Calculated properties

| Crystal | Space group | System | Theory | Remark | Result | experiment |
|---|---|---|---|---|---|---|
| Cu2Sb-type MnAlGe | - | (100) surface plane, 7.7 Å film | PBEsol | - | density of states within about 0.2 eV of the Fermi level 0.670 states/eV per atom; spin polarisation near the Fermi level -14.38 %; largest spin moment on one atom 2.510 μB | - |
| TlI | Cmcm | 2D form, 1 layer | r2SCAN+rVV10 | - | ionization energy 5.43 eV | TlI (Cmcm): ionisation energy = 5.6 eV (p-type) |
| MgAl<sub>5</sub> | C2/m | (010) surface plane, 5.8 Å film | PBEsol | - | surface energy 0.98 J/m² | - |
| zinc-blende AlAs | F-43m | (110) surface, 10.0 Å film | r2SCAN+D3(BJ) | - | electron affinity 4.45 eV | AlAs (F-43m): electron affinity = 3.5 eV (approximate value) |
| NaLaNi<sub>2</sub>O<sub>4</sub> | Amm2 | - | PBE | - | magnetic moment 0.11 μB per atom | - |
| Pb5Se3Te2 | C2/m | (100) surface, 6.5 Å film | HSE06 | - | theoretical band gap 0.81 eV | - |
| B2 CoAl | - | (110) surface plane, 18.1 Å film | r2SCAN | doubtful: it includes the strain energy of another functional's geometry | surface energy 2.41 J/m² | - |
| Na2BaMgPNO8 | P3 | - | PBE | - | static dielectric constant 11.5 | - |